Ba₂NCl (R3̄m, #166) was studied in r2SCAN+rVV10, where its net magnetization equals 0.00 Bohr magnetons per atom. RbMgF₃ (R3̄, #148) was studied in r2SCANh, where its net magnetization equals 0.00 Bohr magnetons per atom. Within r²SCAN, KIr2P2 (I4/mmm) is found to have a net magnetization of 0.00 Bohr magnetons per atom. YRh2Ga2 (I4/mmm) was studied in r²SCAN, where its net magnetization equals 0.00 Bohr magnetons per atom. NbCl₄ (C2/m, #12) was studied in r2SCAN+D4, where its net magnetization equals 0.00 Bohr magnetons per atom. Within r2SCAN+U+rVV10, K2VCl6 (I4/mmm) (remark: the magnetic order is undecided) is found to have a net magnetization of 0.11 Bohr magnetons per atom. Within r²SCAN, Na₆VH₈ (Fm3̄m, #225) is found to have a net magnetization of 0.00 Bohr magnetons per atom. Within r²SCAN, BiZrF₇ (Cmcm, #63) is found to have a net magnetization of 0.00 Bohr magnetons per atom. Within r²SCAN, Lu₂HfH₂O₄ (P3̄m1, #164) is found to have a net magnetization of 0.00 Bohr magnetons per atom. Within r2SCAN+U, VWO₅ (P4/n, #85) is found to have a net magnetization of 0.00 Bohr magnetons per atom. PbMgF₆ (R3, #146) was studied in r2SCAN+rVV10, where its net magnetization equals 0.00 Bohr magnetons per atom. Pd₂PtS₆ (P1̄, #2) was studied in HSE06+D3, where its net magnetization equals 0.00 Bohr magnetons per atom. Mn3FeN (P4/mmm) was studied in r²SCAN, where its net magnetization equals 0.06 Bohr magnetons per atom. Within r2SCAN+rVV10, Zr2Br3Cl3 (P-62m) is found to have a net magnetization of 0.00 Bohr magnetons per atom. Rb₂CrF₆ (P3̄m1, #164) was studied in PBE, where its net magnetization equals 0.22 Bohr magnetons per atom. Within r²SCAN, Mn₄FeCoGe₄ (Pmm2, #25) is found to have a net magnetization of 1.59 Bohr magnetons per atom.